DFT results

Task: estimate the transition-state theory on rev-vdW-DF2 with r2SCAN+rVV10's prefactor result for a single Si adatom on a MoS2 monolayer (remark: the same calculation in r2SCAN+rVV10 missed its lab check on barriers; the search for paths was incomplete; a saddle lies slightly off the traced path; assumes that the spin changes freely along the path; functionals disagree on its spin).
Answer: hopping rate per path in the easiest direction at 25 °C 4.3e+08 s⁻¹, hopping rate per path in the easiest direction at 100 °C 2.1e+09 s⁻¹, hopping rate per path in the easiest direction at 250 °C 1.3e+10 s⁻¹ and hopping rate per path in the easiest direction at 400 °C 3.4e+10 s⁻¹